Calculated properties

Formula  Space group  Case  Functional  Remark  Result
luzonite-type Ga<sub>0.75</sub>Al<sub>0.25</sub>As  -  substitutional Pd on the Ga site (Pd<sub>Ga</sub>), ordered structure, atoms exchanged with the bulk elements  rev-vdW-DF2 with HSE06 band edges  not checked against measurements  ΔH<sub>f</sub> (E<sub>F</sub> = E<sub>VBM</sub> + E<sub>g</sub>/2) 1.92 eV; favored charge state for the Fermi level at the gap center -1 e
monoclinic ZrO2  P21/c  Cl on O's site next to F on O's site, charge 0, on the O site with 3 Zr at 2.05 to 2.16 Å, atom: Zr with 5 O at 2.11 to 2.26 Å, 1 F at 2.32 Å and 1 Cl at 2.46 Å, 2.3 Å from the defect  PBEsol ΔSCF on r²SCAN geometries  such values missed their lab check, which had only other elements; less sure, as charge may have moved towards the hole  Zr 3d binding energy shift with respect to the pristine bulk -1.73 eV
GaN(0001) with every outermost Ga singly capped (NH<sub>2</sub>:NH<sub>3</sub> = 3:1), following NH<sub>2</sub> → Cl ligand exchange at 8.6 nm⁻²  -  1.05 nm² surface cell  r²SCAN+rVV10  the polar slab has an unscreened field  average Bader charge, before surface modification, on surface Ga atoms that receive 1 added Cl 1.68 e; ⟨q<sub>Bader</sub>⟩ after modification, surface Ga coordinated by 1 added Cl 1.66 e; average backbond length to N before the modification for surface Ga bound to 1 of the added Cl (intact backbonds only) 1.943 Å; mean Ga–N back-bond length after modification, intact back bonds of surface Ga bonded to 1 added Cl 1.945 Å
amorphous Al2O3 with 7.2 OH per nm²  -  C atom (bonded to 3 H and C; one of 3 alike) of intact adsorbed tBuCOOH, coverage 0.90 per nm²  HSE06 ΔSCF on r²SCAN+rVV10 geometries  not checked against measurements; one small patch, and a learned potential made the glass; the surface is metastable, as it has a lower form  core-level C 1s binding-energy shift (relative to C bonded to 3 H and C in gaseous tBuCOOH, a mean over 3 such atoms) -0.16 eV
free-standing Hf<sub>0.5</sub>Zr<sub>0.5</sub>O<sub>2</sub> slab (parent phase: polar orthorhombic Pca21, orientation: (101), cation layers: 4)  -  P along c, Hf and Zr ordered on alternate planes, 1×2 in-plane supercell, transfer of 1 O²⁻ per 74 Å² from the negative side to the positive side  LDA on r²SCAN+rVV10 geometries  not checked against measurements; it may have no barrier to the lower form; only metastable  vacuum level difference between the polar faces (positive minus negative) 0.03 eV
hafnon (hafnium silicate)  -  O-site vacancy next to substitutional Ti on the Hf site (V<sub>O</sub>–Ti<sub>Hf</sub>), charge +1, spin 1/2, about Cs symmetry, nucleus: O with 1 Si at 1.62 Å, 1 Ti at 2.02 Å and 1 Hf at 2.20 Å, 2.02 Å from the atom with the most spin  r²SCAN on HSE06 geometries  in a test radical the isotropic part was over 25% off the all-electron value  isotropic part of the ¹⁷O hyperfine tensor 3.32 MHz; axial component of the ¹⁷O hyperfine tensor, (A∥ − A<sub>iso</sub>)/2 -1.60 MHz
zinc-blende GaAs  F-43m  Os on Ga's site, net spin 0 μB at charge +1 and 1 μB at charge 0  r²SCAN + one-dimensional multiphonon theory with HSE06 coupling  from an extrapolated curve; other routes probably dominate; such values missed their lab check badly, and real capture can be far faster  direct MPE electron capture cross section at 300 K (initial charge +1) 2e-16 cm²
LaAlO<sub>3</sub> (amorphous)  -  reaction La-O + H2 → La-H + H-O of one molecule with one La-O bond, one representative site: d(La–O) = 2.5 Å, attacked La neighbors 8 O, leaving O neighbors 1 Al + 3 La, ∠La–O–X = 92°, 98°, 104° from this bond  PBE0-D3(BJ) on r²SCAN+rVV10 geometries  barely checked against measurements; a learned potential made the glass; other bonds change too; probably about 0.2 eV too low, to judge by coupled cluster on molecules; the search is unsure in glasses with a metal; includes the molecule's move from another atom, where it may react more easily; leaves out any barrier to the bond's final parting  E<sub>a</sub> (from the molecule's lowest state next to the bond) 0.69 eV
dissociation of adsorbed CCO into adsorbed C2 and O on O-precovered Mo(321) (18.9 O atoms per nm²)  -  surface cell area 1.11 nm²  rev-vdW-DF2  this method missed its lab check on clean surfaces' barriers; the surface itself rearranges; the layer rearranges into a higher form than its reference, and a lower one may exist; an adsorbed state may be short-lived; the layer has a lower arrangement that the search missed; the barrier may be too high, as the path starts above the reactants' lowest state; counts from the reactant's rearranged layer; the top may be too high, as its layer is in a higher form than the reactant's; may include a further rebuilding of the surface  reverse activation barrier from the separately adsorbed products 2.55 eV
CuI  F-43m  in shear on (111) along [11-2], other stresses relaxed  DFT-PBEsol  the same calculation in r2SCAN missed its lab check; another distortion may set in much earlier  ideal shear strength τ<sub>max</sub> (first peak of true stress vs. strain) 2.49 GPa
V_O defect in amorphous In-Ga-Zn oxide, In/Ga/Zn = 3/1/2  -  168-atom supercell, sample 6  DD-PBE0 + transition-state theory with r²SCAN prefactors  a learned potential made the glass; not checked against measurements; corrected for the glass's own relaxation; a lower path may be missing  log10 of the defect diffusion coefficient in cm²/s for charge state +2 at 100 °C -21.1; log10 of the defect diffusion coefficient in cm²/s for charge state +2 at 200 °C -16.8
gaseous Ti(vinyl)(NMe2)3⁻  -  doublet, anion of: tris(dimethylamido)(vinyl)titanium  ωB97X-D3(BJ)  -  largest N–Ti–N bond angle 111 deg
the reaction HCHO* → CH2* + O* on Ru(0001) precovered with 2.9 PF3 per nm²  -  1.02 nm² cell  rev-vdW-DF2  this method missed its lab check on clean surfaces' barriers; any barrier to entering the layer is left out  transition-state level on the energy profile, with the gas-phase reactant as zero -0.56 eV
amorphous SiO2 of ordinary density, built by bond switching  -  reaction Si-O + HBr → Si-Br + H-O of one molecule with one Si-O bond, at one 1.64 Å bond picked for a low transition state, with the attacked Si bonded to 4 O, and the leaving O to 2 Si at an angle of 113° to the bond  PBE0-D3(BJ) on r²SCAN+rVV10 geometries  the glass is a bond-switching model; the highest of 2 saddles  calculated supercell bandgap at the Γ point in the transition state 6.90 eV
gaseous ZrF2(NMe2)  -  name: (dimethylamido)difluorozirconium  binary-encounter-Bethe (BEB) theory on G0W0 levels//ωB97X-D3(BJ)  not checked against measurements  total cross section for ionization by electron impact at 50 eV 14.0 Å²; total cross section for ionization by electron impact at 70 eV 15.2 Å²; total cross section for ionization by electron impact at 100 eV 15.2 Å²; total cross section for ionization by electron impact at 200 eV 12.6 Å²; total cross section for ionization by electron impact at 500 eV 7.66 Å²; total cross section for ionization by electron impact at 1000 eV 4.72 Å²
surface dissociation step CH<sub>3</sub>N(CH<sub>3</sub>)CH<sub>2</sub>CH<sub>2</sub>N* + * → CH<sub>3</sub>N(CH<sub>2</sub>)CH<sub>2</sub>CH<sub>2</sub>N* + H* on Co/Si-terminated CoSi<sub>2</sub>(110)  -  -  rev-vdW-DF2  this method missed its lab check  energy barrier for the surface reaction from the adsorbed initial state 1.01 eV
the reaction MoO2Br2* → MoO2Br* + Br* on Si-terminated Mo3Si(110) precovered with 3.7 N(CH3)2 per nm²  -  1.35 nm² cell  rev-vdW-DF2  this method missed its lab check on clean surfaces' barriers; the layer rearranges into a higher form than its reference, and a lower one may exist; the barrier may be too high, as the path starts above the reactants' lowest state; the search may have missed a lower arrangement of the layer  energy barrier for the surface reaction from the adsorbed initial state 0.85 eV
EtSH adsorbed on Si(111), with one OH on each top Si atom  -  coverage 0.87 per nm², intact  r²SCAN+rVV10  an idealized termination  surface distortion energy 0.11 eV; adsorbate strain energy (distortion/interaction analysis) 0.00 eV; interaction energy of the deformed adsorbate and surface -0.67 eV; non-local dispersion part of the adsorption energy -0.21 eV
the reaction CH4* → CH3* + H* on Al-terminated Al3Ta(110) precovered with 8.6 CH3 per nm²  -  1.4 nm² cell  r²SCAN+rVV10//rev-vdW-DF2  the same calculation in rev-vdW-DF2 missed its lab check on clean surfaces' barriers; the layer has a lower arrangement that the search missed; the layer rearranges into a higher form than its reference, and a lower one may exist  energy barrier for the surface reaction from the adsorbed initial state 2.43 eV; transition-state level on the energy profile, with the gas-phase reactant as zero 2.29 eV; E<sub>TS</sub>(covered) − E<sub>TS</sub>(clean), both relative to the gas phase 0.68 eV
bare Ni(111) surface  -  ordered monolayer of the phosphonic acid C10H6F17O3P (R-PO(OH)2 → RPO3H* + ½ H2, R = 1H,1H,2H,2H-perfluorodecyl), packing density 2.4 molecules/nm², 1 per supercell  BEEF-vdW on rev-vdW-DF2 geometries  not checked against measurements; uncertain by about 0.2 μB  change in slab spin moment due to the molecular overlayer (ferromagnetic state) 0.2 μB per molecule
amorphous In-Ga oxide (In:Ga = 2:1)  -  O atom (neighbours Ga at 1.88 Å (which has 4 O), In at 2.10 Å (5 O), In at 2.12 Å (5 O); 3.07 Å from the defect) at an O vacancy holding one H (charge -1; as H on metal; the missing O was bonded to 2 In and 1 Ga; nearest metals Ga at 1.9 Å, In at 2.2 Å, In at 2.3 Å, In at 3.0 Å and In at 3.6 Å)  LAK on r²SCAN geometries  such values missed their lab check; a learned potential made the glass; it may ionize in a larger cell; metals trap two of the electrons, and in HSE06 such forms are almost never as stable as charge +1; includes a lasting rearrangement of the glass  ¹⁷O quadrupolar coupling constant C_Q 4.12 MHz; quadrupolar asymmetry parameter η<sub>Q</sub> 0.19
amorphous Ga-Zn oxide (Ga:Zn = 5:1)  -  O atom (bonded to 3 Ga and 1 Zn; 3.76 Å from the defect) at an O vacancy (charge +2; the missing O was bonded to 2 Ga and 1 Zn; nearest metals Ga at 1.8 Å, Zn at 2.4 Å, Ga at 2.5 Å, Ga at 3.2 Å and Ga at 3.5 Å)  HSE06 on r²SCAN geometries  such values missed their lab check; a learned potential made the glass; the sign means little, as η is near 1  ¹⁷O quadrupolar coupling constant C_Q 2.07 MHz
a-In-Ga-O (cation ratio In:Ga = 1:2)  -  O atom (neighbours Ga at 1.81 Å (which has 4 O), In at 2.10 Å (6 O), In at 2.11 Å (6 O); 3.83 Å from the defect) at an O vacancy (charge +2; the missing O was bonded to 1 In and 2 Ga; nearest metals Ga at 1.8 Å, Ga at 2.2 Å, In at 2.7 Å, Ga at 3.5 Å and Ga at 3.5 Å)  r²SCAN with half a core hole  such values missed their lab check; a learned potential made the glass; includes a lasting rearrangement of the glass  O K-edge XAS onset shift vs. the same atom in the defect-free structure -0.31 eV; O K-edge XAS centroid shift vs. the same atom in the defect-free structure -0.17 eV
bare Ta(110) surface  -  ordered monolayer of the carboxylic acid C12H24O2 (R-COOH → RCOO* + ½ H2, R = undecyl)  r²SCAN+rVV10 on rev-vdW-DF2 geometries  not checked against measurements; a small difference, which magnifies errors; at one density or more, a carboxylate has bent over, and binds through its carbon too  reaction energy ΔE<sub>r</sub> per molecule inserted into the monolayer (from 3.72 to 4.35 molecules/nm², negative if downhill) -3.3 eV; reaction energy ΔE<sub>r</sub> per molecule inserted into the monolayer (from 4.35 to 5.21 molecules/nm², negative if downhill) -3.4 eV